Simulation summary

| Compound | Symmetry | System | Functional | Remark | Result |
|---|---|---|---|---|---|
| GaTi₄C₃ | P6₃/mmc | - | r2SCAN meta-GGA | - | formation energy from the elements -0.94 eV per atom |
| P63/mmc Ru(0001) on I41/a BaMoO4(101) | - | - | r2SCAN+rVV10 with HSE06 band edges | this method failed a lab check: a barrier's change between two metals on one substrate | n-type barrier height 0.947 eV; p-type barrier height 4.58 eV |
| P6/mmm ZrB2(0001) on P21/c ZrO2(110), fit 2 | - | - | r2SCAN+rVV10 with HSE06 band edges | this method failed a lab check: a barrier's change between two metals on one substrate | n-type barrier height 0.615 eV; p-type barrier height 4.59 eV |
| ZnTe (110)/LaOS (201) heterojunction | - | - | r2SCAN+rVV10 with HSE06 band edges | - | valence band lineup (ZnTe measured from LaOS) 0.462 eV; conduction band lineup (ZnTe measured from LaOS) -0.0170 eV |
| BiGaHf2O8 | P2 | partner: Ag(001) | r2SCAN+rVV10 | - | r2SCAN+rVV10 work of adhesion Wad with Ag(001) 2.07 J/m2; ratio of work of adhesion to work of cohesion for the interface with Ag(001) (DFT, r2SCAN+rVV10) 0.81 |
| Au (111) on CaNb₂O₄ (010) | - | - | r2SCAN+rVV10 | - | minimum distance across the interface d_min 3.07 Å; interfacial dipole energy 2.93 eV |
| ZrAl₃ (001) on BaSnO₃ (100) | - | - | r2SCAN+rVV10 | - | minimum distance across the interface d_min 1.92 Å; interfacial dipole energy 1.28 eV |
| AlN (101̄0) on RuP₂ (001) | - | - | r2SCAN+rVV10 | - | interface separation energy 2.44 J/m2; minimum distance across the interface d_min 1.79 Å; interfacial dipole energy -0.957 eV |
| Ca on Ge (100) | - | - | r2SCAN with HSE06 band edges | - | n-type barrier height 0.227 eV; p-type barrier height 0.425 eV |
| GaSb (110)/KMnF₃ (110) heterojunction, fit 2 | - | - | r2SCAN+rVV10 with HSE06 band edges | - | valence band lineup (GaSb measured from KMnF₃) 3.06 eV; conduction band lineup (GaSb measured from KMnF₃) -1.40 eV |
| Pnma CaSnO3(001) on Fd-3m Co3O4(110), fit 2 | - | - | r2SCAN+rVV10 with HSE06 band edges | - | valence band lineup (CaSnO₃ measured from Co₃O₄) -1.61 eV; conduction band lineup (CaSnO₃ measured from Co₃O₄) -0.606 eV |
| Ga₀.₇₅In₀.₂₅Sb/Al₀.₆₈₇₅In₀.₃₁₂₅As heterojunction (substrate: GaAs₀.₂₅Sb₀.₇₅(001)) | - | - | HSE06+SOC | - | conduction band lineup (Al0.6875In0.3125As measured from Ga0.75In0.25Sb) 0.00838 eV; valence band lineup (Ga0.75In0.25Sb measured from Al0.6875In0.3125As) 0.996 eV; calculated Eg(In₀.₂₅Ga₀.₇₅Sb) 0.460 eV; calculated Eg(In₀.₃₁₂₅Al₀.₆₈₇₅As) 1.46 eV |